Simulation summary

amorphous Si<sub>3</sub>N<sub>4</sub> at surface coverages of 4.3 nm⁻² for NH<sub>2</sub> and 4.3 nm⁻² for NH, band of the symmetric N-C stretch of CH3 bonded to N (mixed with the rock of CH3 bonded to N; the higher in wavenumber of 2 such; 2 modes per cell) at the reacting site after the step N-H* + Hf(NMe2)4 → N-Hf(NMe2)3* + HNMe2, A<sub>cell</sub> = 1.2 nm²
functional: r2SCAN+rVV10
remark: such values missed their lab check in r2SCAN+rVV10; one small patch, and a learned potential made the glass; the product may have lower forms
lowest harmonic frequency in the band: 968 cm⁻¹
highest harmonic frequency in the band: 989 cm⁻¹
ν̃_harm (E ⊥ surface): 984 cm⁻¹
harmonic IR band position for light polarized parallel to the surface: 970 cm⁻¹

(101) surface of α-cristobalite SiO<sub>2</sub> with 4.9 Q³ silanols/nm², band of the Si-O stretch of OH bonded to Si (mixed with the motion of the slab's own bonds; bend of OH bonded to Si; the higher in wavenumber of 2 such; 5 modes per cell) at the reacting site before the step Sn-O-H* + HfCl4 → Sn-O-HfCl3* + HCl (earlier: SnCl4 binds at O-H and loses Cl as HCl, then H2O replaces the grafted group's Cl with OH, releasing HCl (three times)), A<sub>cell</sub> = 1.6 nm²
functional: r2SCAN+rVV10
remark: such values missed their lab check in r2SCAN+rVV10
lowest harmonic frequency in the band: 959 cm⁻¹
highest harmonic frequency in the band: 1002 cm⁻¹
ν̃_harm (E ⊥ surface): 972 cm⁻¹
harmonic IR band position for light polarized parallel to the surface: 978 cm⁻¹